Calculated properties

ScSeS in P$\bar{1}$ by r²SCAN+rVV10 → formation energy -1.73 eV per atom
Cd$_{2}$Al$_{2}$S$_{5}$ in R3m by r²SCAN+rVV10 → formation energy -0.91 eV per atom
zinc molybdenum oxide in C2/m by HSE → formation energy -1.82 eV per atom [experimental value: ZnMoO4 (P-1): formation enthalpy = -1139.7 kJ/mol]
WAl$_{3}$ in I4/mmm by r²SCAN → formation energy -0.12 eV per atom
Zr2TiN2 in C2/m by r²SCAN+rVV10 → formation energy -1.70 eV per atom
Sr$_{16}$Co$_{7}$Nb$_{8}$SbO$_{48}$ in C2/m by r²SCAN+U → formation energy -2.82 eV per atom
stannite Ag$_{2}$CdGeSe$_{4}$ in I$\bar{4}$2m by HSE → formation energy -0.41 eV per atom
Sr2FeNbO6 in I4/m by r²SCAN+U → formation energy -2.95 eV per atom
Ca$_{12}$ZrTi$_{11}$(BO$_{3}$)$_{24}$ in P$\bar{1}$ by r²SCAN → formation energy -3.06 eV per atom
BiAl(BO3)2 in R-3, No. 148 by HSE → formation energy -2.35 eV per atom
Ga$_{3}$AlSb$_{4}$ in P$\bar{4}$3m by r²SCAN → formation energy -0.24 eV per atom
ZnAl2Se4 in I-4 by r²SCANh → formation energy -1.03 eV per atom